Task: estimate the r2SCAN+rVV10 result for the Zr$_3$Te (110)/PdSi (111) interface.
Answer: work per unit area to separate the interface into two free surfaces 4.36 J m-2, shortest distance across the interface 2.60 Å and contact potential difference -1.27 eV

Task: estimate the r2SCAN+rVV10 result for the InN (10$\bar{1}$0)/MoO$_3$ (100) interface.
Answer: work per unit area to separate the interface into two free surfaces 0.483 J m-2, shortest distance across the interface 2.26 Å and interface dipole potential step ΔV -1.46 eV

Q: What does r2SCAN+rVV10 give for P63/mmc Zr(10-11) on P63cm YInO3(10-10) (remark: this method failed a lab check: work of separation)?
A: The work per unit area to separate the interface into two free surfaces is 3.62 J m-2.

Task: estimate the r2SCAN+rVV10 result for the Sn (100)/PrMg (110) interface, fit 2.
Answer: work per unit area to separate the interface into two free surfaces 1.94 J m-2, shortest distance across the interface 2.82 Å and contact potential difference 0.636 eV